[r²SCAN] CrFe3 in Pm-3n: average Bader charge of Cr = 0.39 e, average Bader charge of Fe = -0.13 e
[r2SCAN+U] PbUF6 in Fm-3m: average Bader charge of Pb = 1.68 e, average Bader charge of U = 2.87 e, average Bader charge of F = -0.76 e
[r2SCAN+rVV10] Li2TlVSe4 in I-42m: average Bader charge of Li = 0.90 e, average Bader charge of Tl = 0.60 e, average Bader charge of V = 1.47 e, average Bader charge of Se = -0.96 e
[r2SCAN+rVV10] Y2InSe in R-3m: average Bader charge of Y = 1.61 e, average Bader charge of In = -1.63 e, average Bader charge of Se = -1.58 e
[r²SCAN] L21 GdPd2In: average Bader charge of Gd = 1.58 e, average Bader charge of Pd = -0.91 e, average Bader charge of In = 0.23 e
[r²SCAN] YSc4Zr in Amm2: average Bader charge of Y = -0.10 e, average Bader charge of Sc = 0.65 e, average Bader charge of Zr = -2.14 e
[r²SCAN] RbNi2Se3 in R-3m: average Bader charge of Rb = 0.81 e, average Bader charge of Ni = 0.39 e, average Bader charge of Se = -0.53 e
[r2SCAN+U] FeCr2V3(PO4)6 in P1: average Bader charge of Fe = 2.04 e, average Bader charge of Cr = 1.99 e, average Bader charge of V = 2.07 e, average Bader charge of P = 3.90 e, average Bader charge of O = -1.48 e